Simulation summary

Compound & Symmetry & Case & Method & Remark & Result \\
\hline
Li2RhIn & F-43m & - & PBEsol + Boltzmann transport with electron-phonon scattering & the same calculation in r2SCAN missed its lab check & intrinsic (phonon-limited) resistivity ρ at 295 K 7.81 micro-ohm cm; EMFP at 295 K (ρλ product / phonon-limited resistivity) 13.5 nm \\
Ta & Im$\bar{3}$m, no. 229 & uniaxial tension along [100] superimposed on a constant hydrostatic pressure of 4 GPa, other stress components relaxed, stress and strain relative to the hydrostatic state & RPBE & - & Cauchy stress at 1% tensile strain 1.37 GPa; Cauchy stress at 2.5% tensile strain 3.42 GPa; Cauchy stress at 5% tensile strain 6.53 GPa; Cauchy stress at 7.5% tensile strain 8.84 GPa; Cauchy stress at 10% tensile strain 10.9 GPa; Cauchy stress at 12.5% tensile strain 12.4 GPa \\
the gas-phase oxidative addition MoCp(CO)(NO) + H2 → MoH2Cp(CO)(NO) & - & - & ωB97X-D3(BJ) & a species has a lower, rearranged form; a species is a high-lying quintet, not what would really form & product H-H distance (bond broken in the reaction) 1.73 Å; H–H Mayer bond order in the product (cleaved bond) 0.04; Mo-H distance (shorter new bond in the product) 1.68 Å; Mo-H Mayer bond order (shorter new bond in the product) 0.82; Mo-H distance (longer new bond in the product) 1.69 Å; Mo-H Mayer bond order (longer new bond in the product) 0.91 \\
the gas-phase reaction SiCl3(NHEt) → SiCl3(NH2) + C2H4 & - & - & PBE0-D3(BJ) & - & transition-state imaginary wavenumber (magnitude) 2006 cm-1; C-H distance of the breaking bond at the TS 1.347 Å; N-C distance of the breaking bond at the TS 2.086 Å; N-H distance of the forming bond at the TS 1.413 Å \\
a-InGaZnO$_4$ at a low density of 5.53 g/cm³ & - & O atom (bonded to 2 In and 1 Ga; to 3 In and 1 Ga without the defect; 1.74 Å from the defect) at interstitial H (charge -1; as a hydroxyl; nearest metals Zn at 2.4 Å, In at 2.5 Å, In at 2.5 Å, In at 2.6 Å and Ga at 2.9 Å) & HSE06 on r2SCAN geometries & such values missed their lab check; a learned potential made the glass; it may ionize in a larger cell; metals trap two of the electrons, and in HSE06 such forms are almost never as stable as charge +1 & electric quadrupole coupling constant C_Q of the O-17 nucleus 2.56 MHz \\
the gas-phase reaction Mg(OtBu)2 → Mg(OtBu) + OtBu & - & - & PBE0-D3(BJ) & not checked against measurements & BDE at 298 K 370.9 kJ mol⁻¹; ΔrS(298 K, 1 bar) 165 J/(mol K) \\
ring-opening step C6(ring, ad) → C6(chain, ad) on the Si-terminated Mo$_3$Si(110) slab & - & chain-C6: a chain of bare carbon atoms, ring-C6: a ring of bare carbon atoms & rev-vdW-DF2 & - & d$_{TS}$(C–C) of the breaking bond 2.03 Å; rigid-slab imaginary frequency at the first-order saddle point, given as a positive number 465 cm-1; net adsorbate charge at the transition state from Bader analysis -3.17 e; ZPE correction to the forward barrier -0.06 eV \\
amorphous HfO$_2$ with 6.7 OH/nm² & - & reaction O-H* + Ti(NMe2)4 → O-Ti(NMe2)3* + HNMe2 (Ti(NMe2)4 = tetrakis(dimethylamido)titanium), 1.19 nm² periodic slab, gas held at 10 Pa & transition-state theory on r2SCAN+rVV10 & this method missed its lab check on sticking probabilities; one patch of a glass that a learned potential made; other bonds change too & lg(k$_{rev}$/s⁻¹), T = 250 °C 6.9; base-10 logarithm of the reactive sticking coefficient, 250 °C 0.0 \\
perovskite SrTiO$_3$:Ba (3 Ba_Sr per 4 f.u.) & - & lowest arrangement found, (001) film at -1% biaxial strain, space group Pm & PBEsol & not checked against measurements; functionals give different space groups; for one orientation of the dopants & E(strained) − E(stress-free) 5.7 meV per formula unit; average in-plane stress (tensile positive) -1.5 GPa \\
the gas-phase dissociative ionization e⁻ + SnHI3 → SnHI2 + I⁺ + 2 e⁻ & - & - & ωB97M-V//ωB97X-D3(BJ) & not checked against measurements & thermodynamic threshold (T = 0 K) 12.73 eV \\
a free-standing (001) film of 6 cation layers cut from polar orthorhombic (Pca21) Hf0.5Zr0.5O2 & - & polar axis c, Hf and Zr in alternate planes, with 1 H2O taken up on each face and 1 × (H⁺ taken off on the positive face and H⁺ added on the negative face) per 26 Å² cell & HSE06 on r2SCAN+rVV10 geometries & this method missed its lab check; sensitive to the arrangement of H; the k-mesh can miss a band edge & ionisation potential from the bulk valence band maximum at the positively polarised face 7.59 eV; ionization energy from the bulk VBM at the negative polar surface 6.47 eV \\
the aqueous cleavage of the Si-Cl bond of Si(OSiH3)(OH)2-Cl (a cluster model of SiO2 with leftover Cl) by F⁻ & - & 3 further explicit waters, etchant at 1 mol/L, associative path & ωB97M-V/SMD//B3LYP-D4 & this method missed its lab check & ΔG of the reactant complex vs. separated reactants (25 °C) 7.9 kJ mol⁻¹; ΔG‡(TS1) vs. separated reactants (Si–F formation, 25 °C) 23.5 kJ mol⁻¹; Gibbs free energy change for forming the intermediate adduct from the separated reactants at 25 °C -9.7 kJ mol⁻¹; ΔG(isolated reactants → transition state 2) for cleavage of the Si–Cl bond at 25 °C -9.6 kJ mol⁻¹; ΔG$_{PC}$ relative to isolated reactants (T = 25 °C) -66.5 kJ mol⁻¹ \\